DFT results

crystal, space group, system, theory, remark, electron affinity (EA) [eV]
Ca2CuF8, C2/m, "(20-1) face, top layer F, then F and Ca, from the bulk band edges", DFT-HSE06, "The electron affinity lies outside the usual range, so it may be wrong", 8.88
LiO2Tb, Pnma, "(011) face, top layer O, then Li, from the bulk band edges", DFT-HSE06, 4f levels left out, 0.18
Ag2AsCuS4, I-4, "(001) face, top layer Ag (out of AgCu), then 2 S, from the bulk band edges", DFT-r2SCAN, -, 4.52
Cs3F6Tb, Fm-3m, "(110) face, top layer 2 F, then Cs3TbF2, from the bulk band edges", DFT-r2SCAN, 4f levels left out, 0.75
Ca2Ga2O5, Ima2, "(010) surface, ending in half a plane of O over O, from the bulk band edges", DFT-HSE06, -, 3.19
Cu2FO4P, C2/c, "(10-1) face, top layer O, then O and Cu, from the bulk band edges", DFT-r2SCAN, -, 5.82
stannite Cu2HgSiTe4, I-42m, "(001) surface, ending in half a plane of Cu over 2 Te, from the bulk band edges", r²SCAN+rVV10, -, 4.25
B12BrCs3H12, R-3m, "(10-11) face, top layer a half-occupied layer of Cs2Br, then H, from the bulk band edges", DFT-HSE06, -, 0.10